crystal	symmetry	system	method	remark	result
Ta₃C₂	R3m	in the unit cell of Zr₃C₂	DFT-PBE	-	mean distance to the nearest neighbour 2.264 Å; mean distance from the Ta site to its first shell of neighbours 2.321 Å
CoAu₃AgCd₃	P4mm	uniaxial strain ∥ [001]: -2.4%, transverse dimensions constant	DFT-PBE	-	mean distance to the nearest neighbour 2.848 Å; shortest distance from Co to its first shell of neighbours 2.783 Å; longest distance from Co to its first shell of neighbours 3.016 Å
NbMoTe₄	-	freestanding sheet, in-plane ε_xx = ε_yy = -0.5%	DFT-PBE	-	mean distance to the nearest neighbour 2.781 Å; height between the outermost atoms 4.277 Å; shortest distance from Mo to its first shell of neighbours 2.729 Å; longest distance from Mo to its first shell of neighbours 2.921 Å
lanthanum aluminum oxide (LaAlO₃)	P3m1	in the unit cell of LaScO₃	DFT-PBE	-	mean distance to the nearest neighbour 2.078 Å; mean distance from the Al site to its 4 nearest neighbours 2.049 Å
Fe₄PbSi₃	R3	in the unit cell of Fe₄GeSi₃	DFT-PBEsol	-	mean distance to the nearest neighbour 2.251 Å; mean distance from the Pb site to its 13 nearest neighbours 2.603 Å
Ga₃AlAs₄	Pm	+3% [001]/[100] shear strain	DFT-PBE	-	mean distance to the nearest neighbour 2.484 Å; shortest distance from Ga to its first shell of neighbours 2.487 Å; longest distance from Ga to its first shell of neighbours 2.506 Å
GeBi2Se2Te2	-	sheet	rVV10	-	mean distance to the nearest neighbour 2.930 Å; height between the outermost atoms 11.48 Å; lattice constant a 4.261 Å; lattice constant b 7.367 Å; mean distance from the Bi site to its 6 nearest neighbours 3.146 Å
RbScRu₂O₆	I4̄2m	in the unit cell of KScRu₂O₆	DFT-PBEsol	-	mean distance to the nearest neighbour 2.028 Å; mean distance from the Rb site to its 20 nearest neighbours 2.975 Å
SmSbTe	P4/nmm	on the lattice of LaSbTe	DFT-PBE	-	mean distance to the nearest neighbour 3.186 Å; mean distance from the Sm site to its 9 nearest neighbours 3.377 Å
WAl	Cmmm	in the unit cell of NbAl	DFT (r2SCAN)	-	mean distance to the nearest neighbour 2.818 Å; mean distance from the W site to its 12 nearest neighbours 2.875 Å
Al₂ZrO₅	Cmcm	+2.25% [100]/[001] shear strain	DFT (r2SCAN)	-	mean distance to the nearest neighbour 1.882 Å; shortest distance from Zr to its first shell of neighbours 2.000 Å; longest distance from Zr to its first shell of neighbours 2.276 Å
NiBr2	-	sheet, +1% uniaxial strain in its plane, at right angles to a shortest lattice vector	DFT-PBEsol	-	mean distance to the nearest neighbour 2.498 Å; height between the outermost atoms 2.754 Å; shortest distance from Ni to its first shell of neighbours 2.498 Å; longest distance from Ni to its first shell of neighbours 2.509 Å; transverse strain in the plane -0.276 %
Mg2TlZn	F-43m	on the lattice of Mg2TlAl	DFT (r2SCAN)	-	mean distance to the nearest neighbour 3.073 Å; mean distance from the Zn site to its 8 nearest neighbours 3.073 Å
Sn₅S₃Se₇	P3m1	+3% equibiaxial strain in (0001), other strain components zero	r2SCAN+D3(BJ)	-	mean distance to the nearest neighbour 2.696 Å; shortest distance from S to its first shell of neighbours 2.643 Å; longest distance from S to its first shell of neighbours 2.645 Å
Ca₂ZrTiO₆	I4/m	in the unit cell of Sr₂ZrTiO₆	DFT-PBEsol	-	mean distance to the nearest neighbour 2.089 Å; mean distance from the Ca site to its 12 nearest neighbours 2.836 Å
Ti₄CN₃	Cmmm	uniaxial strain ∥ [001]: +1.6%, transverse dimensions constant	DFT-PBE	-	mean distance to the nearest neighbour 2.132 Å; shortest distance from C to its first shell of neighbours 2.117 Å; longest distance from C to its first shell of neighbours 2.141 Å
Pb₂SnTiO₆	P4mm	+2% equibiaxial strain in (001), other strain components zero	DFT-PBEsol	-	mean distance to the nearest neighbour 2.061 Å; shortest distance from Ti to its first shell of neighbours 1.742 Å; longest distance from Ti to its first shell of neighbours 2.001 Å
olivine-type beryllium aluminum oxide	-	+1.12% [001]/[100] shear strain	DFT-PBE	-	mean distance to the nearest neighbour 1.704 Å; shortest distance from O to its first shell of neighbours 1.578 Å; longest distance from O to its first shell of neighbours 1.913 Å
Mo3InSe3	P63/m	on the lattice of Mo3InTe3	DFT (LDA)	-	mean distance to the nearest neighbour 2.714 Å; mean distance from the Se site to its 4 nearest neighbours 2.646 Å
CoAgC₂	Amm2	in the unit cell of CoAgB₂	DFT-PBE	-	mean distance to the nearest neighbour 1.836 Å; mean distance from the C site to its 2 nearest neighbours 1.623 Å
RbKSe₃	Cmc2₁	in the unit cell of RbKS₃	DFT (r2SCAN)	-	mean distance to the nearest neighbour 2.725 Å; mean distance from the Se site to its first shell of neighbours 2.383 Å
GeSiO₄	P4̄2₁m	+2.4% equibiaxial strain in (001), other strain components zero	DFT-PBEsol	-	mean distance to the nearest neighbour 1.802 Å; shortest distance from Ge to its first shell of neighbours 1.885 Å; longest distance from Ge to its first shell of neighbours 1.950 Å
W₂Mo₂S₇Se	-	freestanding sheet, in-plane ε_xx = ε_yy = +1%	DFT-PBE	-	mean distance to the nearest neighbour 2.431 Å; height between the outermost atoms 3.318 Å; shortest distance from Mo to its first shell of neighbours 2.419 Å; longest distance from Mo to its first shell of neighbours 2.542 Å
AgPb₄O₄Cl	-	freestanding sheet, in-plane ε_xx = ε_yy = +1%	DFT-PBE	-	mean distance to the nearest neighbour 2.306 Å; height between the outermost atoms 5.901 Å; shortest distance from Cl to its first shell of neighbours 2.472 Å; longest distance from Cl to its first shell of neighbours 2.472 Å
BaCaHf₂O₆	Pm	in the unit cell of BaCaTi₂O₆	DFT (LDA)	-	mean distance to the nearest neighbour 2.048 Å; mean distance from the Hf site to its 6 nearest neighbours 1.956 Å
In4PAsSb2	R3m	+2% biaxial strain in the (0001) plane, other dimensions held	DFT-PBEsol	-	mean distance to the nearest neighbour 2.683 Å; shortest distance from In to its first shell of neighbours 2.566 Å; longest distance from In to its first shell of neighbours 2.847 Å
GeBi₂Te₄	-	freestanding sheet, in-plane ε_xx = ε_yy = +1.6%	DFT-PBEsol	-	mean distance to the nearest neighbour 3.015 Å; height between the outermost atoms 10.95 Å; shortest distance from Bi to its first shell of neighbours 3.040 Å; longest distance from Bi to its first shell of neighbours 3.233 Å
ideal β-cristobalite germanium oxide	-	-	DFT (LDA)	doubtful	mean distance to the nearest neighbour 1.722 Å; lattice constant a 7.953 Å; mean distance from the Ge site to its 4 nearest neighbours 1.722 Å
WAsI	P-6m2	on the lattice of WPI	rev-vdW-DF2	-	mean distance to the nearest neighbour 2.662 Å; mean distance from the As site to its 3 nearest neighbours 2.540 Å
SnGe₄SSe₄	C2/m	+1.5% equibiaxial strain in (001), other strain components zero	DFT-PBEsol	-	mean distance to the nearest neighbour 2.741 Å; shortest distance from Sn to its first shell of neighbours 2.884 Å; longest distance from Sn to its first shell of neighbours 2.939 Å
SrPbTi₂O₆	Fm3̄m	uniaxial strain ∥ [111]: +1.5%, transverse dimensions constant	DFT-PBE	-	mean distance to the nearest neighbour 2.150 Å; shortest distance from O to its first shell of neighbours 1.988 Å; longest distance from O to its first shell of neighbours 1.988 Å
Ba₂TiNbO₆	P4/mmm	uniaxial strain ∥ [100]: +2%, transverse dimensions constant	DFT-PBE	-	mean distance to the nearest neighbour 2.205 Å; shortest distance from Ti to its first shell of neighbours 2.043 Å; longest distance from Ti to its first shell of neighbours 2.084 Å